gas-phase dissociative ionization e⁻ + Ge(CH2SiMe3)Cl3 → Ge(CH2SiMe3)Cl2⁺ + Cl + 2 e⁻ / ωB97M-V//ωB97X-D3(BJ) (remark: not checked against measurements) / thermochemical threshold energy at 0 K 11.13 eV
gas-phase dissociative electron attachment e⁻ + Zn(NEt2)2 → Zn(NEt2)⁻ + NEt2 / ωB97M-V//ωB97X-D3(BJ) (remark: not checked against measurements) / thermochemical threshold energy at 0 K 1.81 eV